Simulation summary

a-In–Ga–Zn–O with cation ratio In:Ga:Zn = 2:1:3, O atom (neighbours Zn at 1.85 Å (which has 3 O), Zn at 1.93 Å (4 O), In at 2.07 Å (5 O); 3.37 Å from the defect) at an O vacancy (charge +2; the missing O was bonded to 1 Ga and 3 Zn; nearest metals Zn at 2.3 Å, Zn at 2.4 Å, Zn at 2.6 Å, Ga at 3.0 Å and Zn at 3.4 Å)
functional: HSE06 ΔSCF on r²SCAN geometries
remark: not checked against measurements; a learned potential made the glass; without the cell's charged background, about 0.2 eV higher per unit of positive charge
ΔBE(O 1s) relative to the O mean in the defect-free film: 0.37 eV

amorphous gallium-zinc oxide (5:1 Ga:Zn), O atom (of a hydroxyl; neighbours Ga at 1.97 Å (which has 4 O), Ga at 2.22 Å (5 O), Zn at 2.22 Å (5 O); H at 0.972 Å; 0.97 Å from the defect) at interstitial H (charge -1; as a hydroxyl; nearest metals Ga at 2.2 Å, Zn at 2.5 Å, Ga at 2.5 Å, Ga at 2.7 Å and Ga at 3.1 Å)
functional: r²SCAN ΔSCF
remark: a learned potential made the glass; metals trap two of the electrons; includes a lasting rearrangement of the glass; without the cell's charged background, about 0.2 eV higher per unit of positive charge
ΔBE(O 1s) relative to the O mean in the defect-free film: 0.16 eV

amorphous In-Ga oxide (In:Ga = 1:5), O atom (neighbours Ga at 1.90 Å (which has 4 O), Ga at 1.93 Å (4 O), Ga at 1.97 Å (4 O); 1.5 Å from the defect) at an O vacancy (charge +2; the missing O was bonded to 3 Ga; nearest metals Ga at 1.4 Å, Ga at 2.2 Å, Ga at 2.4 Å, Ga at 3.4 Å and Ga at 3.5 Å)
functional: LAK ΔSCF on r²SCAN geometries
remark: not checked against measurements; a learned potential made the glass; the structure isn't a minimum in HSE06; includes a lasting rearrangement of the glass; without the cell's charged background, about 0.2 eV higher per unit of positive charge
ΔBE(O 1s) relative to the O mean in the defect-free film: 0.83 eV